Calculated properties

r2SCAN+D4 gives AlB2-type erbium disilicide (+2% [0001] uniaxial strain) (remark: doubtful) a N(E) within ~0.2 eV of E_F of 1.061 states/eV per atom and a Fermi-surface average of v_F of 2.007 10⁵ m/s. PBE predicts that tetragonal yttrium dicarbide [#139] (+2% biaxial strain parallel to (100)) has a N(E) within ~0.2 eV of E_F of 0.278 states/eV per atom, a Fermi-surface average of v_F of 8.742 10⁵ m/s, a strain-induced change in total energy of 9.968 meV atom⁻¹ and a half-trace of the in-plane stress tensor (compression negative) of 5.616 GPa.